| Crystal | Symmetry | Case | Theory | Remark | Result |
|---|---|---|---|---|---|
| diamond cubic Si | Fd-3m | C on Si's site, neutral | r²SCAN | - | C–Si distance to the 4 nearest Si neighbors 2.02 Å; harmonic carbon–silicon stretch constant for the 4 closest silicon atoms 5.2 eV/Å² |
| aqueous Si-F bond hydrolysis in the fluorinated SiO2 cluster model Si(OSiH3)3-F with NH3 assistance | - | extra explicit waters: 3, etchant: 1 M, mechanism: associative | r2SCAN-D4/SMD//B3LYP-D4 | this method missed its lab check; the change with temperature is unreliable | log10 k (Eyring, per bond, k in s⁻¹, 80 °C, 1 M etchant) 4.4 |